Calculated properties

Compound	System	Functional	Remark	Ground-state QTAIM charge of Hf [e]	Bader charge of Hf with the core hole (hole charge included) [e]
OH-terminated m-HfO₂(001) (7.6 bridging OH nm⁻²)	surface Hf atom (bonded to 6 O, and to F of the adsorbate; 1.1 Å below the adsorbate-free surface's top heavy atom) beside intact adsorbed MoF6, adsorbed at a surface density of 0.95 × 10¹⁴ per cm²	r²SCAN on r²SCAN+rVV10 geometries	at best metastable, as a reacted form is lower	2.68	2.85